Task: estimate the r²SCAN+rVV10 result for CdSe$_{4}$SiTl$_{2}$ (space group No. 121).
Answer: electron effective mass 0.42 electron masses

Q: What does r²SCAN give for Eu5Rh2 (space group C2/c)?
A: The volume is 29.5 Å³ per atom.

Task: estimate the r²SCAN result for Li$_{4}$O$_{6}$SnTi (space group No. 5).
Answer: electron effective mass 2.50 electron masses

Task: estimate the HSE result for Ba$_{5}$O$_{2}$Sb$_{2}$ (space group No. 123).
Answer: computed least direct gap 0.87 eV, computed band gap with spin-orbit coupling 0.68 eV and computed least direct gap with spin-orbit coupling 0.68 eV